Simulation summary

- α-PbO$_2$-type TiO$_2$ with 1 Sr substituted for Ti and 1 O vacancy per 8 formula units, lowest-energy config. found, stress σ = 0: HSE06 on r2SCAN+rVV10 geometries (remark: the same calculation in r2SCAN+rVV10 missed its lab check; the α-PbO2-type cell is probably only metastable; the α-PbO2-type cell is partly reconstructed; these methods wrongly put other TiO2 phases below rutile; the α-PbO2-type cell's phonons weren't tested) total energy referenced to the rutile polymorph 17.6 meV per formula unit
- TiO$_2$ (α-PbO$_2$ prototype, 8 f.u.) with 4 Al-for-Ti and 4 Ta-for-Ti substitutions, lowest-energy config. found, stress σ = 0: LDA (remark: the same calculation in r2SCAN+rVV10 missed its lab check; these methods wrongly put other TiO2 phases below rutile; the α-PbO2-type cell's phonons weren't tested) total energy referenced to the rutile polymorph -104.4 meV per formula unit
- TiO$_2$ (α-PbO$_2$ prototype, 16 f.u.) with 1 Ga-for-Ti and 1 Ta-for-Ti substitutions, lowest-energy config. found, stress σ = 0: HSE06 on r2SCAN+rVV10 geometries (remark: the same calculation in r2SCAN+rVV10 missed its lab check; these methods wrongly put other TiO2 phases below rutile; the α-PbO2-type cell's phonons weren't tested) total energy referenced to the rutile polymorph -7.3 meV per formula unit
- anatase TiO2 with 1 La for Ti and 1 interstitial H in 16 formula units, lowest arrangement found, stress-free: LDA (remark: the same calculation in r2SCAN+rVV10 missed its lab check; the rutile cell is partly reconstructed; the rutile cell can't hold a distortion that may lower it; these methods wrongly put other TiO2 phases below rutile) total energy referenced to the rutile polymorph -26.5 meV per formula unit
- α-PbO$_2$-type TiO$_2$ with 1 Ba substituted for Ti and 1 O vacancy per 8 formula units, lowest-energy config. found, stress σ = 0: PBEsol (remark: the same calculation in r2SCAN+rVV10 missed its lab check; the rutile cell is partly reconstructed; the α-PbO2-type cell is probably only metastable; the α-PbO2-type cell is partly reconstructed; these methods wrongly put other TiO2 phases below rutile; the α-PbO2-type cell's phonons weren't tested) total energy referenced to the rutile polymorph -22.6 meV per formula unit
- α-PbO2-type TiO2 with 4 Ga for Ti and 2 O vacancies in 8 formula units, lowest-energy config. found, stress σ = 0: PBEsol (remark: the same calculation in r2SCAN+rVV10 missed its lab check; the rutile cell is probably only metastable; the α-PbO2-type cell is probably only metastable; the α-PbO2-type cell is partly reconstructed; these methods wrongly put other TiO2 phases below rutile; the α-PbO2-type cell's phonons weren't tested) total energy referenced to the rutile polymorph -188.5 meV per formula unit
- substitutionally doped TiO$_2$ (α-PbO$_2$ prototype, 8 formula units) with Bi occupying 1 of the Ti sites and F occupying 1 of the O sites, lowest-energy config. found, stress σ = 0: r2SCAN+rVV10 (remark: this method missed its lab check; the α-PbO2-type cell is partly reconstructed; these methods wrongly put other TiO2 phases below rutile; the α-PbO2-type cell's phonons weren't tested) total energy referenced to the rutile polymorph -38.1 meV per formula unit
- beryllium-doped TiO$_2$ anatase (1 Be in place of titanium and 1 vacant oxygen site in 8 formula units), lowest-energy config. found, stress σ = 0: PBEsol (remark: the same calculation in r2SCAN+rVV10 missed its lab check; these methods wrongly put other TiO2 phases below rutile) total energy referenced to the rutile polymorph -33.4 meV per formula unit
- α-PbO2-type TiO2 with 2 Ca for Ti and 2 O vacancies in 8 formula units, lowest arrangement found, stress-free: r2SCAN+rVV10 (remark: this method missed its lab check; the rutile cell is probably only metastable; the rutile cell is partly reconstructed; the α-PbO2-type cell is probably only metastable; the α-PbO2-type cell is partly reconstructed; these methods wrongly put other TiO2 phases below rutile; the α-PbO2-type cell's phonons weren't tested) total energy referenced to the rutile polymorph -123.3 meV per formula unit
- TiO$_2$ in the α-PbO$_2$ structure with 1 Ti replaced by Ce in a cell of 8 formula units, fully optimized at 0 GPa: HSE06 on r2SCAN+rVV10 geometries (remark: the same calculation in r2SCAN+rVV10 missed its lab check; the α-PbO2-type cell is partly reconstructed; these methods wrongly put other TiO2 phases below rutile; the α-PbO2-type cell's phonons weren't tested) total energy referenced to the rutile polymorph -48.0 meV per formula unit
- TiO$_2$ in the α-PbO$_2$ structure with 1 Ti replaced by C in a cell of 8 formula units, fully optimized at 0 GPa: HSE06 on r2SCAN+rVV10 geometries (remark: the same calculation in r2SCAN+rVV10 missed its lab check; these methods wrongly put other TiO2 phases below rutile; the α-PbO2-type cell's phonons weren't tested) total energy referenced to the rutile polymorph 43.9 meV per formula unit
- anatase TiO2 with 1 Ba for Ti and 1 O vacancy in 12 formula units, lowest arrangement found, stress-free: LDA (remark: the same calculation in r2SCAN+rVV10 missed its lab check; the rutile cell is probably only metastable; the rutile cell is partly reconstructed; the rutile cell can't hold a distortion that may lower it; the anatase cell is partly reconstructed; these methods wrongly put other TiO2 phases below rutile) total energy referenced to the rutile polymorph -141.9 meV per formula unit
- anatase-phase TiO$_2$ with 2 La substituted for Ti and 2 Li inserted interstitially in a cell of 8 formula units, lowest-energy config. found, stress σ = 0: r2SCAN+rVV10 (remark: this method missed its lab check; the anatase cell is partly reconstructed; these methods wrongly put other TiO2 phases below rutile) total energy referenced to the rutile polymorph -160.1 meV per formula unit
- Ge-substituted brookite TiO$_2$ (4 Ge replacing Ti per 8 formula units), 1 SQS cell, stress = 0: HSE06 on r2SCAN+rVV10 geometries (remark: the same calculation in r2SCAN+rVV10 missed its lab check; these methods wrongly put other TiO2 phases below rutile; the brookite cell's phonons weren't tested) total energy referenced to the rutile polymorph 38.2 meV per formula unit
- anatase-type TiO$_2$ with Ti-site co-doping by 1 Nd and 1 Ta per 8 formula units, lowest-energy config. found, stress σ = 0: LDA (remark: the same calculation in r2SCAN+rVV10 missed its lab check; functionals give different forms of the rutile cell; these methods wrongly put other TiO2 phases below rutile) total energy referenced to the rutile polymorph -80.5 meV per formula unit
- α-PbO2-type TiO2 with 2 Si for Ti in 8 formula units, one quasi-random cell, stress-free: LDA (remark: the same calculation in r2SCAN+rVV10 missed its lab check; these methods wrongly put other TiO2 phases below rutile; the α-PbO2-type cell's phonons weren't tested) total energy referenced to the rutile polymorph -42.8 meV per formula unit
- α-PbO2-type TiO2 with 1 Ca for Ti and 1 O vacancy in 12 formula units, lowest arrangement found, stress-free: HSE06 on r2SCAN+rVV10 geometries (remark: the same calculation in r2SCAN+rVV10 missed its lab check; the rutile cell is partly reconstructed; the rutile cell can't hold a distortion that may lower it; the α-PbO2-type cell is partly reconstructed; these methods wrongly put other TiO2 phases below rutile; the α-PbO2-type cell's phonons weren't tested) total energy referenced to the rutile polymorph -41.4 meV per formula unit
- anatase-phase TiO$_2$ with 1 Sr substituted for Ti and 2 H inserted interstitially in a cell of 8 formula units, lowest-energy config. found, stress σ = 0: HSE06 on r2SCAN+rVV10 geometries (remark: the same calculation in r2SCAN+rVV10 missed its lab check; the rutile cell is partly reconstructed; these methods wrongly put other TiO2 phases below rutile) total energy referenced to the rutile polymorph -106.6 meV per formula unit
- anatase TiO2 with 3 Ga for Ti and 1 interstitial Ga in 16 formula units, lowest arrangement found, stress-free: LDA (remark: the same calculation in r2SCAN+rVV10 missed its lab check; the rutile cell can't hold a distortion that may lower it; these methods wrongly put other TiO2 phases below rutile) total energy referenced to the rutile polymorph 20.1 meV per formula unit
- anatase TiO2 with 4 Al for Ti and 2 O vacancies in 16 formula units, lowest arrangement found, stress-free: PBEsol (remark: the same calculation in r2SCAN+rVV10 missed its lab check; a lower form of the anatase cell exists; these methods wrongly put other TiO2 phases below rutile) total energy referenced to the rutile polymorph -14.6 meV per formula unit
- Y/Cl co-substituted anatase TiO$_2$ with 1 Y on the Ti sublattice and 1 Cl on the O sublattice per 8 f.u., lowest-energy config. found, stress σ = 0: HSE06 on r2SCAN+rVV10 geometries (remark: the same calculation in r2SCAN+rVV10 missed its lab check; these methods wrongly put other TiO2 phases below rutile) total energy referenced to the rutile polymorph 70.7 meV per formula unit
- anatase TiO2 with 1 Mg for Ti and 1 O vacancy in 8 formula units, lowest arrangement found, stress-free: HSE06 on r2SCAN+rVV10 geometries (remark: the same calculation in r2SCAN+rVV10 missed its lab check; the anatase cell is probably only metastable; these methods wrongly put other TiO2 phases below rutile) total energy referenced to the rutile polymorph -92.2 meV per formula unit
- TiO$_2$ (α-PbO$_2$ prototype, 8 f.u.) with 2 In-for-Ti and 2 Ta-for-Ti substitutions, lowest-energy config. found, stress σ = 0: HSE06 on r2SCAN+rVV10 geometries (remark: the same calculation in r2SCAN+rVV10 missed its lab check; these methods wrongly put other TiO2 phases below rutile; the α-PbO2-type cell's phonons weren't tested) total energy referenced to the rutile polymorph -83.4 meV per formula unit
- TiO$_2$ (α-PbO$_2$ prototype, 8 f.u.) with 2 Al-for-Ti and 1 Mo-for-Ti substitutions, lowest-energy config. found, stress σ = 0: PBEsol (remark: the same calculation in r2SCAN+rVV10 missed its lab check; these methods wrongly put other TiO2 phases below rutile; the α-PbO2-type cell's phonons weren't tested) total energy referenced to the rutile polymorph -44.6 meV per formula unit
- Ta/N co-substituted anatase TiO$_2$ with 2 Ta on the Ti sublattice and 2 N on the O sublattice per 8 f.u., lowest-energy config. found, stress σ = 0: HSE06 on r2SCAN+rVV10 geometries (remark: the same calculation in r2SCAN+rVV10 missed its lab check; these methods wrongly put other TiO2 phases below rutile) total energy referenced to the rutile polymorph -120.7 meV per formula unit
- α-PbO2-type TiO2 with 1 Be for Ti and 1 O vacancy in 12 formula units, lowest arrangement found, stress-free: HSE06 on r2SCAN+rVV10 geometries (remark: the same calculation in r2SCAN+rVV10 missed its lab check; these methods wrongly put other TiO2 phases below rutile; the α-PbO2-type cell's phonons weren't tested) total energy referenced to the rutile polymorph 10.1 meV per formula unit
- anatase TiO2 with 2 Y for Ti and 1 O vacancy in 12 formula units, lowest arrangement found, stress-free: PBEsol (remark: the same calculation in r2SCAN+rVV10 missed its lab check; the rutile cell can't hold a distortion that may lower it; these methods wrongly put other TiO2 phases below rutile) total energy referenced to the rutile polymorph -65.4 meV per formula unit
- gadolinium-doped TiO$_2$ anatase (2 Gd in place of titanium and 1 vacant oxygen site in 12 formula units), lowest-energy config. found, stress σ = 0: PBEsol (remark: the same calculation in r2SCAN+rVV10 missed its lab check; the rutile cell is partly reconstructed; the rutile cell can't hold a distortion that may lower it; the anatase cell is partly reconstructed; these methods wrongly put other TiO2 phases below rutile) total energy referenced to the rutile polymorph -82.5 meV per formula unit
- Ge-substituted brookite TiO$_2$ (1 Ge replacing Ti per 8 formula units), fully optimized at 0 GPa: r2SCAN+rVV10 (remark: this method missed its lab check; these methods wrongly put other TiO2 phases below rutile; the brookite cell's phonons weren't tested) total energy referenced to the rutile polymorph -2.2 meV per formula unit
- Ca/F co-substituted anatase TiO$_2$ with 1 Ca on the Ti sublattice and 2 F on the O sublattice per 16 f.u., lowest-energy config. found, stress σ = 0: HSE06 on r2SCAN+rVV10 geometries (remark: the same calculation in r2SCAN+rVV10 missed its lab check; the rutile cell can't hold a distortion that may lower it; these methods wrongly put other TiO2 phases below rutile) total energy referenced to the rutile polymorph -114.7 meV per formula unit
- anatase-type TiO$_2$ with Ti-site co-doping by 1 In and 1 Sb per 8 formula units, lowest-energy config. found, stress σ = 0: PBEsol (remark: the same calculation in r2SCAN+rVV10 missed its lab check; these methods wrongly put other TiO2 phases below rutile) total energy referenced to the rutile polymorph 9.4 meV per formula unit
- substitutionally doped TiO$_2$ (α-PbO$_2$ prototype, 8 formula units) with Zn occupying 1 of the Ti sites and F occupying 2 of the O sites, lowest-energy config. found, stress σ = 0: HSE06 on r2SCAN+rVV10 geometries (remark: the same calculation in r2SCAN+rVV10 missed its lab check; these methods wrongly put other TiO2 phases below rutile; the α-PbO2-type cell's phonons weren't tested) total energy referenced to the rutile polymorph 18.7 meV per formula unit